Calculated properties

compound & symmetry & theory & remark & ΔH$_{f}$ [eV atom⁻¹] \\
\hline
tetragonal TaTi$_{2}$Mo$_{3}$ & P4/mmm & MS-B86bl & - & -0.06 \\
cubic Li$_{2}$MgZn & Fm$\bar{3}$m & DFT (r2SCAN) & - & -0.08 \\
tetragonal Ba$_{2}$MgS$_{2}$I$_{2}$ & I4/mmm & PET-OMat-S+D3(BJ) (machine-learned potential) & - & -2.02 \\
tetragonal BaAlAu$_{2}$Ga & I$\bar{4}$m2 & DFT (r2SCAN) & - & -0.63 \\
trigonal Ag$_{2}$Ga$_{2}$STe$_{3}$ & P3m1 & r2SCAN+D3(BJ) & - & -0.09 \\
hexagonal Ca$_{2}$PtAuP$_{2}$ & P$\bar{6}$m2 & SevenNet-0 (machine-learned potential) & - & -1.01 \\
tetragonal Ca$_{2}$CuAuO$_{4}$ & P4/mmm & DFT (PBEsol) & - & -1.61 \\
tetragonal Ti$_{5}$Rh$_{3}$ & P4/mmm & r2SCAN+rVV10 & doubtful: it includes the strain energy of another functional's geometry & -0.70 \\